{"formula": "tetragonal Cu₂CaNaSb₂", "sg": "P4mm, tetragonal", "xc": "r2SCAN+rVV10", "formation energy [eV/atom]": -0.50}
{"formula": "π-stannous selenide", "sg": "P2₁3, cubic", "xc": "r2SCAN", "formation energy [eV/atom]": -0.43, "measured": "SnSe (SOL-B): formation enthalpy = -22.6 kcal/mol (298 K)"}
{"formula": "Al15BN16", "sg": "P3m1", "xc": "r2SCAN", "formation energy [eV/atom]": -1.55}
{"formula": "tetragonal lutetium tetraboride", "sg": "P4/mbm, tetragonal", "xc": "r2SCAN", "formation energy [eV/atom]": -0.60}